DFT results

ordered BiSbSe1.5Te1.5, Te_Se^{×} defect (next to 3 Bi and 3 Sb) in a sheet, 20-atom supercell, elemental reference states | PET-OMat-S (machine-learned potential) | defect formation energy: 0.35 eV
CuAl2-type chromium diantimonide(101) surface, film thickness 4.3 Å | GGA-PBE | surface energy: 0.40 J/m2
WSTe, two-dimensional crystal | r²SCAN | lattice constant a: 3.364 Å | mean distance to the nearest neighbour: 2.528 Å | height between the outermost atoms: 3.362 Å | mean distance from W to its 6 nearest neighbours: 2.573 Å
MgSn3O4 in I4mm | PBEsol+D3 | lowest optical phonon at the zone centre (negative if imaginary): 80.19 cm⁻¹
lithium metagermanate (Li2GeO3) in No. 36 | MACE-MPA-0 (machine-learned potential) | energy of formation: -2.11 eV/atom
ordered Sn0.8Ge0.2S0.6Te0.4(010) surface in No. 160, film thickness 8.3 Å | LDA | computed band gap: 0.73 eV
HfC in P63mc, N substituting for C (site 2 of 2), 1 in 16 | r²SCAN+D3(BJ)-ATM+SOC (remark: doubtful: it includes the strain energy of another functional's geometry) | substitution energy: -2.49 eV
MoB4 in Immm | revPBE | density of states within about 0.4 eV of the Fermi level: 0.105 states/eV per atom
hcp nickel(10-10) surface in No. 194, film thickness 16.9 Å | r²SCAN (remark: doubtful: it includes the strain energy of another functional's geometry) | surface energy: 2.16 J/m2; vs experiment: Ni (Fm-3m): mean surface energy 1.73 J/m²
vacancy-ordered double perovskite cesium tin(IV) iodide(111) surface, film thickness 7.0 Å | GGA-PBE | mean distance to the nearest neighbour: 3.154 Å | distance between the film's outermost nuclei: 3.377 Å | shortest distance between two atoms: 2.916 Å
tetragonal zirconia(100) surface, film thickness 21.7 Å | GGA-PBEsol | electron affinity: 2.43 eV; vs experiment: ZrO2 (phase not stated): electron affinity 2.4 eV
Mg6SiGe2(001) surface in No. 71, film thickness 20.2 Å | GGA-PBEsol | surface energy: 0.87 J/m2
ordered MnHf0.5Ti0.5O3 in No. 146, Nb_Hf defect, substitution level 1/4 | LDA | lattice constant a: 5.109 Å | lattice constant c: 13.94 Å | mean distance from the doped site to its 6 nearest neighbours: 2.029 Å | change in volume per atom: -0.793 %
rutile titanium dioxide(110) surface in No. 136, film thickness 6.5 Å | GGA-PBEsol | surface energy: 0.45 J/m2; vs experiment: TiO2 (rutile, P42/mnm): mean surface energy 2.2 J/m² (surface enthalpy)
ordered W0.5Mo0.5Si2(010) surface in No. 65, film thickness 11.7 Å | GGA-PBEsol | density of states within about 0.2 eV of the Fermi level: 0.398 states/eV per atom
CoNiGeSi(010) surface in No. 26, film thickness 17.5 Å | r²SCAN | density of states within about 0.2 eV of the Fermi level: 0.322 states/eV per atom
GaAlAsSb in P3m1, (11-20) surface, 6.3 Å film | GGA-PBEsol | ionization energy: 5.06 eV
Heusler TiFe2Sn(110) surface, film thickness 4.2 Å | r²SCAN (remark: doubtful) | work function: 4.25 eV
delafossite LaCuO2(11-20) surface, film thickness 7.6 Å | PBE+U (remark: doubtful: it includes the strain energy of another functional's geometry) | surface energy: 0.69 J/m2
PtAl, (001) film, about 10 Å thick, with Co for the outermost Al | GGA-PBE | work function: 4.91 eV
Ta2Nb2PN3 in C2 | GGA-PBEsol | energy of mixing from TaNbP2 and TaNbN2 in the Imm2 structure: 261.4 meV/atom
CrB in Cmcm, (001) surface, 8.7 Å film | r²SCAN (remark: doubtful) | work function: 4.90 eV; vs experiment: CrB (Cmcm): work function 3.03 eV (298 K)
B20 manganese monosilicide(001) surface, film thickness 9.0 Å | GGA-PBE | net moment: 0.78 μB/atom
B1 cesium chloride(001) surface, film thickness 13.8 Å | SCAN | ionization energy: 6.10 eV; vs experiment: CsCl (Pm-3m): ionisation energy 7.71 eV (photoelectric threshold)
TaW3 in R-3m | PET-OMAD-S (machine-learned potential) | bulk modulus: 264 GPa
AlBN2 in No. 156, V_N^{×} defect (next to 1 B), 36 atoms/cell | LDA | net spin moment of the cell: 1 μB | largest spin moment on one atom: 0.231 μB
cubic germanium telluride(100) surface, film thickness 6.0 Å | GGA-PBEsol (remark: doubtful: the cells may differ in a second way, such as a distortion that only some of them made, so their differences needn't come from the stated change) | surface energy: 0.19 J/m2
AgTlSe(010) surface in No. 62, film thickness 6.9 Å | r²SCAN | mean distance to the nearest neighbour: 2.738 Å | distance between the film's outermost nuclei: 4.957 Å | shortest distance between two atoms: 2.585 Å
TaMoS4 in No. 164, Sb_S defect (site 1 of 4), substitution level 1/24 | PBE+D3(BJ) (remark: doubtful: the average over energy may be far from the value at the Fermi level itself, and can even change the other way) | density of states within about 0.4 eV of the Fermi level: 0.300 states/eV per atom
ordered W0.75Mo0.25S0.5Se1.5 in No. 156, As_S defect (next to 3 Mo), substitution level 1/6 | r²SCAN (remark: doubtful: it includes the strain energy of another functional's geometry) | substitution energy: 1.83 eV
ordered Hf0.5Ti0.5O2(100) surface in No. 12, film thickness 15.0 Å | GGA-PBEsol | surface energy: 1.27 J/m2
NiPt(100) surface in No. 12, film thickness 13.1 Å | GGA-PBEsol | density of states within about 0.2 eV of the Fermi level: 1.667 states/eV per atom | spin polarisation near the Fermi level: -67.58 % | largest spin moment on one atom: 0.827 μB